| crystal | system | functional | remark | result |
|---|---|---|---|---|
| a free-standing (001) film of 6 cation layers cut from polar orthorhombic (Pca21) ZrO2 | polar axis c, with 1 × (O replaced by NH) on each face per 27 Å² cell, faces named by its polarization as cut | r2SCAN on r2SCAN+rVV10 geometries | not checked against measurements; the film left that phase as it relaxed, and what it became depends on the search | slab excess energy over the bulk crystal and isolated NH₃ and H₂O at 0 K, divided by the combined area of both faces 2.131 J/m^2; relative energy (references: monoclinic P21/c bulk, free NH₃ and free H₂O, 0 K) 641.7 meV per cation |
| a free-standing (001) film of 6 cation layers cut from polar orthorhombic (Pca21) Hf0.5Zr0.5O2 | polar axis c, Hf and Zr in alternate planes, 1×2 cell, with 1 × (OH⁻ added on the positive face and H⁺ added on the negative face) per 53 Å² cell | LDA on r2SCAN+rVV10 geometries | not checked against measurements; includes the effect of the field from its faces' net charge | slab energy in excess of the bulk crystal and free H₂O at 0 K, divided by the total area of both surfaces 1.629 J/m^2; total energy referenced to the bulk monoclinic (P21/c) crystal and isolated H₂O molecules at T = 0 K 491.9 meV per cation |
| freestanding HfO₂ thin film with (111) orientation and 4 cation layers derived from the R3 bulk structure | indexed on a 5.1 × 5.1 × 5.1 Å cell, bare, faces named by its polarization as cut | r2SCAN on r2SCAN+rVV10 geometries | not checked against measurements; the film left that phase as it relaxed, and what it became depends on the search | slab energy in excess of the bulk crystal divided by the total area of both surfaces 1.064 J/m^2; energy above the bulk monoclinic (P21/c) polymorph 569.3 meV per cation; vacuum level step across the film (positive-polarization side minus negative-polarization side) -1.81 eV |